Simulation summary

BEEF-vdW predicts that orthorhombic intermetallic HfZrNi2Au (Cmmm) (ε_biax = -1% in the (001) plane) has a strain-induced change in total energy of 2.453 meV/atom and a mean biaxial stress (tension positive) of -2.110 GPa.
rigid-ion Morse (force field) predicts that orthorhombic SrSnO3 (Pnma) (shear strain of +3.6% between the [001] and [010] directions) has a strain-induced change in total energy of 4.833 meV/atom and a shear stress σs of 3.209 GPa.